Calculated properties

Within DFT (r2SCAN), ordered Mg0.5Zn0.5O (space group R3m, #160) (biaxial ε∥ = +1.2%, (0001) plane) is found to have a strain energy per atom of 2.794 meV atom⁻¹ and a direction-averaged in-plane stress σip (positive for tension) of 3.125 GPa.

WS2 (space group P63/mmc) (-2.4% biaxial strain in the (0001) plane) was studied in GFN1-xTB (tight binding), where its strain energy per atom equals 15.45 meV atom⁻¹ and its direction-averaged in-plane stress σip (positive for tension) equals -6.302 GPa.

rubidium tetrachloropalladate(II) (space group P4/mmm, #123) (biaxial ε∥ = +1.6%, (001) plane) was studied in PET-MAD-S 1.6 (machine-learned potential), where its strain energy per atom equals 1.324 meV atom⁻¹ and its direction-averaged in-plane stress σip (positive for tension) equals 0.383 GPa.

Sc3InGa2N6 (space group Cm, #8) (biaxial ε∥ = -1.5%, (001) plane) was studied in MACE-MPA-0 (machine-learned potential), where its strain energy per atom equals 4.976 meV atom⁻¹ and its direction-averaged in-plane stress σip (positive for tension) equals -4.970 GPa.